Computed values

r2SCAN+rVV10 with HSE06 band edges run on rhombohedral GeTe(11-20)/hexagonal Na3As(0001) heterostructure (remark: this method missed its lab check) finished: VBO (GeTe − Na3As) = 0.45 eV
r2SCAN+SOC run on ScZr2TiO [P4/mmm] finished: magnetic anisotropy energy density = -0.11 MJ/m³, MAE = -0.061 meV per magnetic atom
r2SCAN+rVV10 with HSE06 band edges run on tetragonal Pb2ZrTiO6(100) [perovskite (110)]/perovskite LaLuO3(100) heterostructure (remark: this method missed its lab check) finished: CBO (Pb2ZrTiO6 − LaLuO3) = -2.71 eV
r2SCAN+SOC run on MgInMoF6 [P-31c] finished: orbital moment of Mo for c-axis magnetisation = -0.075 μ_B, m_orb(Mo) for M ∥ [1 −1 0] = -0.066 μ_B
r²SCAN run on LiPmSmZn [P4mm] finished: heat of formation = -0.14 eV/atom
HSE run on a-O45.45Hf18.18Si18.18N18.18, Se atom occupying an O site (Se_O) (remark: this method missed its lab check in oxides; a learned potential made the glass; only 3 of 6 sites gave a value) finished: SD of vertical charge transition level from E_VBM across defect sites (q: -1 → 0) = 0.40 eV
r2SCAN+SOC run on ScVRh4Ga2 [P4/mmm] finished: magnetic anisotropy energy density = -0.50 MJ/m³, MAE = -0.35 meV per magnetic atom
r2SCAN with HSE06 band edges run on Ba2TiSnO6 [Fm-3m], Fe on Sn's site (remark: further charges may be stable) finished: zero-phonon line energy E_ZPL for capture of an electron by the defect with charge 0 = 2.90 eV, relaxation energy for electron capture in charge state 0 = 1.30 eV, ⟨ħω⟩ (e⁻ capture, initial q = 0) = 65 meV, lower bound on the Huang–Rhys factor S for electron capture in charge state 0 = 20.0, classical barrier for nonradiative electron capture in the 0 charge state = 0.50 eV, E_em (radiative e⁻ capture, initial charge 0) = 1.61 eV
r²SCAN run on La2NiIrGa [P4/nmm] finished: principal EFG component V_zz at the Ir site = 14.7 ×10²¹ V/m², η of the EFG at Ir = 0.00
r2SCAN+SOC run on Co3Ni4Rh2 [C2/m] finished: m_orb(Rh) for M ∥ [2 0 −1] = 0.065 μ_B, orbital magnetic moment of rhodium with spins along the b axis = 0.065 μ_B
r2SCAN with HSE06 band edges run on Zn2VN3 [Cmc21], antisite vanadium on the Zn sublattice, in equilibrium with the phases into which the crystal would decompose (remark: further charges may be stable) finished: midgap formation energy = 0.19 eV
r2SCAN+rVV10 run on NaHgAuSe2 [Pccm], Mössbauer signal from 197Au nuclei finished: ΔE_Q(Au) = -5.79 mm/s, principal EFG component V_zz at the Au site = -54.6 ×10²¹ V/m², η of the EFG at Au = 0.01